Simulation summary

Formula; System; Method; Result
3C-gallium monophosphide; interstitial magnesium atom (Mg_i), net charge +2 e; GGA-PBEsol; "d(Mg–P) for the 4 closest P atoms 2.44 Å; force constant k of the Mg–P stretch (4 nearest P atoms) 5.0 eV/Å²; d(Mg–Ga) for the 6 closest Ga atoms 2.86 Å; force constant k of the Mg–Ga stretch (6 nearest Ga atoms) 2.2 eV/Å²"
zinc-blende indium monophosphide; magnesium-on-indium substitution (MgIn), net charge -1 e; r²SCAN; "d(Mg–P) for the 4 closest P atoms 2.53 Å; force constant k of the Mg–P stretch (4 nearest P atoms) 4.2 eV/Å²"